acid ionization [TaO(C2H4NO2)(OH)2(H2O)](aq) ⇌ H⁺(aq) + [TaO(C2H4NO2)(OH)3]⁻(aq), ligand, in any protonation state: glycinate by DLPNO-CCSD(T)/CBS//B3LYP-D4 plus ωB97M-V/SMD solvation with no outer waters and a literature proton hydration energy (remark: the same calculation in ωB97M-V/SMD missed its lab check; the method's mean absolute error on like measurements is 4.4 log units) → pKa at 25 °C 7.4
acid ionization of [Mo(H2O)6]³⁺ in water to H⁺ and the conjugate base [Mo(OH)(H2O)5]²⁺ by ωB97M-V/C-PCM//B3LYP-D4 with no outer waters and a literature proton hydration energy (remark: the same calculation in ωB97M-V/SMD missed its lab check) → pKa at 25 °C -9.2
the aqueous equilibrium [VOF2(HF)(H2O)2]⁺ ⇌ [VOF3(H2O)2] + H⁺ by DLPNO-CCSD(T)/CBS//B3LYP-D4 plus ωB97M-V/SMD solvation with no outer waters and a literature proton hydration energy (remark: the same calculation in ωB97M-V/SMD missed its lab check; the method's mean absolute error on like measurements is 4.4 log units) → pKa at 25 °C -18.2
acid ionization of [In(C2H8N2)(H2O)4]³⁺ in water to H⁺ and the conjugate base [In(C2H8N2)(OH)(H2O)3]²⁺, ligand, in any protonation state: ethylenediamine by LC-ωPBE-D3(BJ)/SMD//B3LYP-D4 with no outer waters and a literature proton hydration energy (remark: the same calculation in ωB97M-V/SMD missed its lab check; the method's mean absolute error on like measurements is 4.1 log units) → pKa at 25 °C 1.9
ionic dissociation of C2H2O4 in liquid H2O yielding C2HO4⁻ + H⁺, ligand, in any protonation state: oxalate by LC-ωPBE-D3(BJ)/SMD//B3LYP-D4 with no outer waters and a literature proton hydration energy (remark: the same calculation in ωB97M-V/SMD missed its lab check; the method's mean absolute error on like measurements is 3.8 log units) → pKa at 25 °C 0.3
MoO2(C2H3O2)(OH)(H2O)2(aq) = MoO3(C2H3O2)⁻ + 2 H2O + H⁺, ligand, in any protonation state: acetate by ωB97M-V/C-PCM//B3LYP-D4 with no outer waters and a literature proton hydration energy (remark: the same calculation in ωB97M-V/SMD missed its lab check) → pKa at 25 °C -1.1
acid ionization of [Fe(C2H3N3)(H2O)5]³⁺ in water to H⁺ and the conjugate base [Fe(C2H3N3)(OH)(H2O)4]²⁺, ligand, in any protonation state: 1,2,4-triazole by LC-ωPBE-D3(BJ)/SMD//B3LYP-D4 with no outer waters and a literature proton hydration energy (remark: the same calculation in ωB97M-V/SMD missed its lab check; the method's mean absolute error on like measurements is 4.1 log units) → pKa at 25 °C -6.0
acid dissociation [SbCl(OH)5]⁻ ⇌ [SbOCl(OH)4]²⁻ + H⁺ in aqueous solution by DLPNO-CCSD(T)/CBS//B3LYP-D4 plus ωB97M-V/SMD solvation with no outer waters and a literature proton hydration energy (remark: the same calculation in ωB97M-V/SMD missed its lab check; the method's mean absolute error on like measurements is 4.4 log units) → pKa at 25 °C 20.9
H⁺ release from aqueous [Ag(C3H4N2)(H2O)2]⁺ with elimination of H2O to form dissolved [Ag(C3H4N2)(OH)], ligand, in any protonation state: imidazole by ωB97M-V/SMD//B3LYP-D4 with 12 explicit outer waters (remark: this method missed its lab check; the method's mean absolute error on like measurements is 1.6 log units) → pKa at 25 °C 11.3, standard Gibbs energy of reaction at 25 °C 64.3 kJ/mol
acid ionization of [Co(NH3)5(H2O)]³⁺ in water to H⁺ and the conjugate base [Co(NH3)5(OH)]²⁺ by ωB97M-V/SMD//B3LYP-D4 with no outer waters and a literature proton hydration energy (remark: this method missed its lab check; the method's mean absolute error on like measurements is 4.1 log units) → pKa at 25 °C 1.4, standard Gibbs energy of reaction at 25 °C 7.9 kJ/mol
aqueous-phase conversion of [GaF2(H2O)4]⁺ to [GaF2(OH)(H2O)3] with release of H⁺ by ωB97M-V/SMD//B3LYP-D4 with 12 explicit outer waters plus a DLPNO-CCSD(T) correction found without them (remark: the same calculation in ωB97M-V/SMD missed its lab check; the method's mean absolute error on like measurements is 1.9 log units) → pKa at 25 °C 6.5
acid ionization [HfF(OH)3(H2O)3](aq) ⇌ H⁺(aq) + [HfF(OH)4(H2O)2]⁻(aq) by PBE0-D3(BJ)/SMD//B3LYP-D4 with 12 explicit outer waters (remark: the same calculation in ωB97M-V/SMD missed its lab check; the method's mean absolute error on like measurements is 2.2 log units) → pKa at 25 °C 7.8
acid dissociation [Ge(C3H2O4)(OH)3(H2O)]⁻ ⇌ [Ge(C3H2O4)(OH)4]²⁻ + H⁺ in aqueous solution, ligand, in any protonation state: malonate by ωB97M-V/C-PCM//B3LYP-D4 with no outer waters and a literature proton hydration energy (remark: the same calculation in ωB97M-V/SMD missed its lab check) → pKa at 25 °C 6.1
the aqueous equilibrium [Ir(H2O)6]³⁺ ⇌ [Ir(OH)(H2O)5]²⁺ + H⁺ by DLPNO-CCSD(T)/CBS//B3LYP-D4 plus ωB97M-V/SMD solvation with no outer waters and a literature proton hydration energy (remark: the same calculation in ωB97M-V/SMD missed its lab check; the method's mean absolute error on like measurements is 4.4 log units) → pKa at 25 °C -3.0
aqueous-phase conversion of [VO2(H3PO4)(H2O)3]⁺ to [VO2(H2PO4)(H2O)3] with release of H⁺, ligand, in any protonation state: phosphate by PBE0-D3(BJ)/SMD//B3LYP-D4 with 12 explicit outer waters (remark: the same calculation in ωB97M-V/SMD missed its lab check; the method's mean absolute error on like measurements is 2.2 log units; a species often fell apart among outer waters) → pKa at 25 °C -2.4
the aqueous equilibrium [Mn(NH3)(H2O)5]³⁺ ⇌ [Mn(NH3)(OH)(H2O)4]²⁺ + H⁺ by LC-ωPBE-D3(BJ)/SMD//B3LYP-D4 with no outer waters and a literature proton hydration energy (remark: the same calculation in ωB97M-V/SMD missed its lab check; the method's mean absolute error on like measurements is 4.1 log units) → pKa at 25 °C -7.2
ionic dissociation of C6H5NO2 in liquid H2O yielding C6H4NO2⁻ + H⁺, ligand, in any protonation state: picolinate by r2SCAN-D4/SMD//B3LYP-D4 with 12 explicit outer waters (remark: the method's mean absolute error on like measurements is 2.0 log units) → pKa at 25 °C 4.5
acid ionization [Hf(HO2)(OH)3(H2O)2](aq) ⇌ H⁺(aq) + [Hf(O2)(OH)3(H2O)2]⁻(aq), ligand, in any protonation state: peroxide by ωB97M-V/SMD//B3LYP-D4 with 12 explicit outer waters plus a DLPNO-CCSD(T) correction found without them (remark: the same calculation in ωB97M-V/SMD missed its lab check; the method's mean absolute error on like measurements is 1.9 log units) → pKa at 25 °C 4.8
acid ionization [MoOF3(OH)(H2O)](aq) ⇌ H⁺(aq) + [MoO2F3(H2O)]⁻(aq) by r2SCAN-D4/SMD//B3LYP-D4 with no outer waters and a literature proton hydration energy (remark: the same calculation in ωB97M-V/SMD missed its lab check; the method's mean absolute error on like measurements is 4.0 log units) → pKa at 25 °C -6.2
the aqueous equilibrium [Cu(C2H6O7P2)(H2O)3] + H2O ⇌ [Cu(C2H5O7P2)(H2O)4]⁻ + H⁺, ligand, in any protonation state: 1-hydroxyethane-1,1-diphosphonate by PBE0-D3(BJ)/SMD//B3LYP-D4 with no outer waters and a literature proton hydration energy (remark: the same calculation in ωB97M-V/SMD missed its lab check; the method's mean absolute error on like measurements is 4.1 log units) → pKa at 25 °C 9.4
the aqueous equilibrium [Ru(C4H5O6)(H2O)4]²⁺ ⇌ [Ru(C4H4O6)(H2O)4]⁺ + H⁺, ligand, in any protonation state: L-tartrate by ωB97M-V/C-PCM//B3LYP-D4 with no outer waters and a literature proton hydration energy (remark: the same calculation in ωB97M-V/SMD missed its lab check) → pKa at 25 °C -9.5
acid ionization of [Ti(OH)3(H2O)3] to [Ti(OH)4(H2O)]⁻ and H⁺ with loss of H2O in aqueous solution by ωB97M-V/C-PCM//B3LYP-D4 with no outer waters and a literature proton hydration energy (remark: the same calculation in ωB97M-V/SMD missed its lab check) → pKa at 25 °C 10.3
ionization of [Pd(NH2OH)(H2O)3]²⁺ in water to H⁺ and the conjugate base [Pd(NH2OH)(OH)(H2O)2]⁺, ligand, in any protonation state: hydroxylamine by LC-ωPBE-D3(BJ)/SMD//B3LYP-D4 with no outer waters and a literature proton hydration energy (remark: the same calculation in ωB97M-V/SMD missed its lab check; the method's mean absolute error on like measurements is 4.1 log units) → pKa at 25 °C -0.4
acid dissociation [WO2(HPO4)(OH)(H2O)2]⁻ ⇌ [WO2(HPO4)(OH)2(H2O)]²⁻ + H⁺ in aqueous solution, ligand, in any protonation state: phosphate by ωB97M-V/SMD//B3LYP-D4 with no outer waters and a literature proton hydration energy (remark: this method missed its lab check; the method's mean absolute error on like measurements is 4.1 log units) → pKa at 25 °C 3.0, standard Gibbs energy of reaction at 25 °C 17.1 kJ/mol
the aqueous equilibrium C6H6O ⇌ C6H5O⁻ + H⁺, ligand, in any protonation state: phenolate by r2SCAN-D4/SMD//B3LYP-D4 with 12 explicit outer waters (remark: the method's mean absolute error on like measurements is 2.0 log units) → pKa at 25 °C 6.1
H⁺ release from aqueous [Ce(C2O4)(H2O)6]⁺ with elimination of H2O to form dissolved [Ce(C2O4)(OH)(H2O)4], ligand, in any protonation state: oxalate by ωB97M-V/C-PCM//B3LYP-D4 with no outer waters and a literature proton hydration energy (remark: the same calculation in ωB97M-V/SMD missed its lab check; a structure keeps a stray imaginary mode) → pKa at 25 °C 5.9
loss of one H⁺ and 2 H2O from [In(C2HO4)(H2O)6]²⁺ to give [In(C2O4)(H2O)4]⁺ in aqueous solution, ligand, in any protonation state: oxalate by ωB97M-V/C-PCM//B3LYP-D4 with no outer waters and a literature proton hydration energy (remark: the same calculation in ωB97M-V/SMD missed its lab check) → pKa at 25 °C -9.9
the aqueous equilibrium [Ga(C2H6O7P2)(OH)(H2O)3] ⇌ [Ga(C2H5O7P2)(OH)(H2O)2]⁻ + H2O + H⁺, ligand, in any protonation state: 1-hydroxyethane-1,1-diphosphonate by r2SCAN-D4/SMD//B3LYP-D4 with 12 explicit outer waters (remark: the same calculation in ωB97M-V/SMD missed its lab check; the method's mean absolute error on like measurements is 2.6 log units) → pKa at 25 °C 5.2
H⁺ dissociation from C4H8NO4⁺ (the conjugate acid of C4H7NO4) in aqueous medium, ligand, in any protonation state: L-aspartate by r2SCAN-D4/SMD//B3LYP-D4 with 12 explicit outer waters (remark: the method's mean absolute error on like measurements is 2.0 log units) → pKa at 25 °C 2.0
the aqueous equilibrium [Sn(OH)(H2O)5]³⁺ ⇌ [Sn(OH)2(H2O)4]²⁺ + H⁺ by r2SCAN-D4/SMD//B3LYP-D4 with 12 explicit outer waters (remark: the same calculation in ωB97M-V/SMD missed its lab check; the method's mean absolute error on like measurements is 2.6 log units) → pKa at 25 °C -3.3
acid ionization of [Cr(NH3)4(H2O)2]³⁺ in water to H⁺ and the conjugate base [Cr(NH3)4(OH)(H2O)]²⁺ by r2SCAN-D4/SMD//B3LYP-D4 with 12 explicit outer waters (remark: the same calculation in ωB97M-V/SMD missed its lab check; the method's mean absolute error on like measurements is 2.6 log units) → pKa at 25 °C 0.0
the aqueous equilibrium [SiF2(OH)3]⁻ ⇌ [SiO2F2]²⁻ + H2O + H⁺ by r2SCAN-D4/SMD//B3LYP-D4 with 12 explicit outer waters (remark: the same calculation in ωB97M-V/SMD missed its lab check; the method's mean absolute error on like measurements is 2.6 log units) → pKa at 25 °C 7.9